First-principles data

An Y–Y defect pair (Y_Zr–Y_Zr) in baddeleyite (ZrO2) (defect charge of 0) was studied in DFT-r2SCAN (remark: such values missed their lab check, which had only other elements), where its initial-state Zr 3d core-level binding energy shift relative to the pristine crystal for an atom 4.2 Å from the defect center equals 0.20 eV, its initial-state Zr 3d core-level binding energy shift relative to the pristine crystal for an atom 4.5 Å from the defect center equals -0.01 eV and its initial-state Zr 3d core-level binding energy shift relative to the pristine crystal for an atom 4.6 Å from the defect center equals -0.01 eV.

An Y–W defect pair (Y_Hf–W_Hf) in ordered Hf0.5Zr0.5O2 (No. 7) (+1 charge state, polar o-phase, Hf and Zr ordered on alternate (001) planes) was studied in DFT-r2SCAN (remark: such values missed their lab check, which had only other elements), where its initial-state Zr 3d core-level binding energy shift relative to the pristine crystal for an atom 3.1 Å from the defect center equals 0.24 eV.